[PBE] Ga3As2Sb (P3m1, trigonal), neutral interstitial F, 36-atom cell: largest shift of a host atom = 0.260 Å
[PBE] stannite Cu2ZnSnSe4, neutral interstitial O, 32-atom cell: largest shift of a host atom = 0.471 Å
[r²SCAN] Ag (Fm-3m), neutral C interstitial, 27-atom cell: largest shift of a host atom = 0.109 Å
[rev-vdW-DF2] SiO2 (I4/mcm, tetragonal), neutral Si self-interstitial, 24-atom cell: largest shift of a host atom = 0.845 Å
[PBE] V2NbN3 (P-6m2, hexagonal), neutral N self-interstitial, 24-atom cell: largest shift of a host atom = 0.631 Å
[rev-vdW-DF2] 3R graphite (C), neutral C self-interstitial, 32-atom cell: largest shift of a host atom = 0.527 Å
[PBEsol] szomolnokite (H2FeSO5) (C2/c, monoclinic), neutral H self-interstitial, 36-atom cell (remark: not the ground state): largest shift of a host atom = 0.371 Å
[PBEsol] Cu2Al3 (P-1), neutral N interstitial, 35-atom cell: largest shift of a host atom = 0.309 Å
[r²SCAN] BaSr3F8 (Pm-3m), neutral Ba interstitial, 24-atom cell: largest shift of a host atom = 0.317 Å
[PBEsol] ZrTiN2 (R-3m), neutral N interstitial, 28-atom cell: largest shift of a host atom = 0.646 Å
[PBE] ordered Sc0.8In0.2N (C2/m, monoclinic), neutral interstitial Li, 30-atom cell: largest shift of a host atom = 0.287 Å
[r²SCAN] ScAl2GaO6 (R3), neutral H interstitial, 40-atom cell: largest shift of a host atom = 0.370 Å